Simulation summary

- VAu3 (space group Pm-3m): RPA@PBEsol (remark: doubtful: it includes the strain energy of another functional's geometry) formation energy from the elements 0.06 eV/atom
- Ga2B3As3Sb2 (space group Imm2, No. 44): DFT (r2SCAN) formation energy from the elements 0.12 eV/atom
- AgCu3 (space group Pmmn, No. 59): BEEF-vdW formation energy from the elements 0.08 eV/atom
- NiPtCo6 (space group C2/m, No. 12): DFT (r2SCAN) (remark: doubtful: it includes the strain energy of another functional's geometry) formation energy from the elements -0.04 eV/atom
- Ba2NiN2 (space group I4/mmm): optB88-vdW (remark: doubtful: it includes the strain energy of another functional's geometry) formation energy from the elements -0.66 eV/atom
- TiSc2C2 (space group C2/m, No. 12): DFT (PBEsol) formation energy from the elements -0.54 eV/atom
- Y4AsP2Se (space group P2/m, No. 10): DFT-LDA formation energy from the elements -1.85 eV/atom
- HgZnSTe (space group R3m): vdW-DF2 formation energy from the elements -0.33 eV/atom
- CSi7 (space group R-3m, No. 166): DFT (PBEsol) formation energy from the elements 0.44 eV/atom
- AuCd-type PtNb: PET-OMAD-S (machine-learned potential) formation energy from the elements -0.65 eV/atom
- Be3Mg3SeTe5 (space group P3m1): MACE-MPA-0 (machine-learned potential) formation energy from the elements -0.64 eV/atom
- SnGa2Rh2 (space group P-3m1, No. 164): vdW-DF3-opt1 formation energy from the elements -0.43 eV/atom